Calculated properties

| Crystal | Symmetry | System | Functional | Remark | Result |
|---|---|---|---|---|---|
| TiO₂:Y,H (rutile, 1 Y_Ti + 1 H_i in 8 f.u.) | - | most stable of the configurations tested, unstressed, P1 space group | r2SCAN+rVV10 | not checked against measurements | Y effective coordination number 6; maximum Y displacement from the ideal position 0.08 Å; maximum O displacement from the ideal position 0.32 Å; average H bond length 0.978 Å; shortest H–X bond (X = any bonded atom) 0.978 Å; H effective coordination number 1 |
| hydroxylated m-HfO₂(001) [7.6 bridging OH nm⁻², 5.7 OH nm⁻² → Cl] | - | periodic surface cell, 1.05 nm² in area | r2SCAN+rVV10 | - | E_VBM − E_vac of the slab -7.78 eV; absolute conduction band edge energy of the slab (vacuum scale) -3.74 eV |
| gaseous TaH | - | name: tantalum monohydride | binary-encounter-Bethe (BEB) theory on Hartree-Fock orbitals with an ωB97M-V threshold | not checked against measurements; its ionization threshold is unsure; Hartree-Fock's electronic state may differ from DFT's; a ground state's spin is unsure | total ionization cross section at an incident electron energy of 8 eV 0.177 Å²; total ionization cross section at an incident electron energy of 10 eV 0.934 Å²; total ionization cross section at an incident electron energy of 12 eV 1.85 Å²; total ionization cross section at an incident electron energy of 15 eV 3.22 Å²; total ionization cross section at an incident electron energy of 20 eV 4.81 Å²; total ionization cross section at an incident electron energy of 30 eV 6.27 Å² |
| beta-Si3N4 | P63/m | Al on Si's site next to C on Si's site, charge -1, Cs symmetry | RPBE at r2SCAN's lattice | - | defect bond length d_C-N (shortest) 1.452 Å |
| Si–H bond oxidation in Si(OH)₃-H by aqueous peracetic acid (PAA) | - | 1 M etchant, +3 explicit H2O, multi-step oxidation | ωB97M-V/SMD//B3LYP-D4 | this method missed its lab check; probably too high, as this functional overestimates saddles with a long O-O bond | contribution of the gas-phase electronic energy to Δ‡G at T = 25 °C 41.1 kJ/mol; solvation part of ΔG_act (continuum model, T = 25 °C) 5.2 kJ/mol; ZPE correction to the activation free energy at 25 °C 3.7 kJ/mol; thermal contribution to the activation enthalpy (excluding zero-point energy) at 25 °C -1.9 kJ/mol; −TΔS contribution to ΔG‡ at 25 °C 55.0 kJ/mol |
| polar orthorhombic (Pca21) HfO₂ with Ce on 6.25% of the cation sites | - | (111) thin film, in-plane biaxial strain -3%, one Hf₃₀Ce₂O₆₄ quasirandom supercell, homogeneous ferroelectric switching with the path passing through the tetragonal polymorph | LDA | the same calculation in r2SCAN+rVV10 missed its lab check; real films switch at far lower fields | theoretical intrinsic coercivity from the steepest slope of the polarization-reversal path, forward 10.2 MV/cm; intrinsic coercive field from the maximum slope of the switching path, backward 10.3 MV/cm |
| the gas-phase dissociative electron attachment e⁻ + SnH2(OH)2 → SnH(OH)2⁻ + H | - | - | PBE0-D3(BJ)//ωB97X-D3(BJ) | not checked against measurements | thermodynamic threshold (T = 0 K) 0.67 eV |
| GaAs | F-43m | Si on As's site at the antiphase boundary on (110), after sliding sideways from the ideal structure, charge -1 | PBEsol on rescaled r2SCAN geometries (VASP) | not checked against measurements | segregation energy at the site closest to the fault plane (negative = bound) -0.374 eV |
| polar orthorhombic (Pca21) ZrO2 with Sm on 6.25% of the cation sites and compensating vacancies on 1.56% of the O sites | - | stress-free, one quasi-random Zr30Sm2O63 cell, lowest unconstrained path found for polarization reversal in 32 formula units | GGA-PBEsol | not checked against measurements | ferroelectric switching barrier 27.5 meV per formula unit |
| gaseous Mo(NtBu)2(NH2)2 | - | name: diamidobis(tert-butylimido)molybdenum | ωB97X-D3(BJ) | - | net Hirshfeld charge on the Mo atom 0.77 e; Hirshfeld charge on each tert-butylimido ligand -0.22 e; Hirshfeld charge per amido ligand -0.17 e |
| the gas-phase reaction GeI4 + H2S → GeI3(SH) + HI | - | - | PBE0-D3(BJ) | not checked against measurements | reaction enthalpy at 298 K 31.6 kJ/mol; ΔS(298 K, 1 bar) for the reaction 20 J/(mol K) |
| amorphous oxide of In and Ga in the atomic ratio 1:5 | - | O atom (bonded to 3 Ga; 3.28 Å from the defect) at an O vacancy holding two H (charge 0; as two H on metals; the missing O was bonded to 3 Ga; nearest metals Ga at 2.0 Å, Ga at 2.0 Å, Ga at 2.5 Å, Ga at 3.2 Å and Ga at 3.6 Å) | HSE06 on r2SCAN geometries | such values missed their lab check; a learned potential made the glass | oxygen-17 quadrupolar coupling C_Q 4.47 MHz |
| Si₄O₅N₂ with an amorphous structure | - | one HF molecule, lowest-energy site in one cell, centered 2.52 Å from the nearest atom of the pristine glass, shortest contact H–O 1.62 Å | rev-vdW-DF2 on r2SCAN+rVV10 geometries | not checked against measurements; a learned potential made the glass; for the intact gas, which may also react with the glass | solution energy (relative to the free gas, negative if bound) -0.55 eV |
| aqueous-phase scission of the silicon–germanium bond in SiH₂(OH)-Ge(GeH₃)₃ (a molecular model for SiGe) by the OH⁻ ion | - | 3 additional explicit water molecules, 1 M etchant, associative mechanism | ωB97M-V/C-PCM//B3LYP-D4 | this method missed its lab check | relative Gibbs energy of the post-reaction complex (25 °C, separated reactants as zero) -72.8 kJ/mol |
| regular O atom near the a-Al₂O₃/a-InGaZn₄O₇ interface | - | 6.4 Å into the amorphous InGaZn4O7 from interface 1, total charge +1, reaction: O-H → H on another O, sought towards the channel's middle | r2SCAN + transition-state theory with a kT/h prefactor | one path at one site in one model; not checked against measurements | order of magnitude, log10(k/s⁻¹), of the forward rate with zero-point vibrational energy correction at 125 °C 7.5; order of magnitude, log10(k/s⁻¹), of the forward rate with zero-point vibrational energy correction at 400 °C 10.0 |
| gas-phase conversion of AlH(CH₃)₂ to Al(SiH₃)(CH₃)₂ via silylation by SiH₄ with release of H₂ | - | - | CCSD(T)//ωB97X-D3(BJ) | not checked against measurements | enthalpic barrier at 298 K from infinitely separated reactants along the singlet reaction path 110.9 kJ/mol |
| Al | Fm-3m | F-H pair (F off-centre on a vacant Al site and interstitial H), 108-site supercell, 2.19 Å apart, sharing 2 host neighbours, F beside 3 Al, H beside 4 Al | PBEsol on rescaled r2SCAN geometries | not checked against measurements; takes r2SCAN's k-mesh correction, which is too large for this functional; may include binding to the vacancy beside F; the interaction reaches far, so further shells and periodic images may matter | binding energy (positive for attraction) 0.108 eV |
| a free-standing (001) film of 4 cation layers cut from polar orthorhombic (Pca21) Hf0.5Zr0.5O2 | - | polar axis c, Hf and Zr in alternate planes, with 1 × (OH⁻ added on the positive face and H⁺ added on the negative face) per 26 Å² cell | one-shot HSE06 on r2SCAN+rVV10 orbitals and geometries | this method missed its lab check; sensitive to the arrangement of H; the k-mesh can miss a band edge | bulk-referenced ionization potential of the positively polarized surface 7.71 eV; ionisation energy I from bulk Ev at the surface with negative bound charge 7.65 eV |
| reaction MoO2(acac)2* → MoO2(acac)* + acac* on Mo(321) | - | acac: acetylacetonate | RPBE//rev-vdW-DF2 | this method puts whole depositions too far uphill | ΔE_rxn (species adsorbed separately) -1.75 eV |
| the gas-phase reaction Al(N(CH3)2)Br2 → AlBr2 + N(CH3)2 | - | - | a collision-limit estimate on PBE0-D3(BJ) with Lindemann falloff | not checked against measurements | log10 of an upper bound on the rate constant in s⁻¹ at 300 °C, in 100 Pa of N₂ -13.1 |
| monoclinic HfO₂, space group P21/c, with Lu on 3.12% and Ta on 3.12% of cation sites | - | unstressed, disorder represented by a single Hf₃₀LuTaO₆₄ quasirandom cell | r2SCAN+rVV10 | not checked against measurements | energy referenced to the polar Pca21 structure -42.4 meV per formula unit |
| 3R-MoS₂ | R3m, #160 | substitutional Ga on the Mo site | DD-RSH-CAM | a charge may not be stable; this method missed its lab check | lowest thermodynamically stable charge state -3 e |
| porous OSG (SiCOH) network of composition Si₂₇C₁₈O₄₅H₅₄ with three Si atoms for every two methyl groups | - | reaction Si-CH3 + NH3 → Si-NH2 + CH4 of one molecule with one Si-CH3 bond, single site chosen for a low-energy transition state: bond length 1.84 Å, Si under attack with 3 O and 1 C neighbors, departing C with 3 H and 1 Si neighbors and angles to the bond of 109°, 112° and 112° | r2SCAN on r2SCAN+rVV10 geometries | not checked against measurements; the glass is a bond-switching model | pre-reaction complex (PRC) formation energy from the free gas molecule and the empty glass host -0.17 eV |
| gas-phase ion-pair formation e⁻ + Ta(NtBu)(NEt2)2 → Ta(NtBu)(NEt2)⁻ + NEt2⁺ (rearranged) + e⁻ | - | - | PBE0-D3(BJ)//ωB97X-D3(BJ) | not checked against measurements | thermodynamic threshold (T = 0 K) 8.51 eV |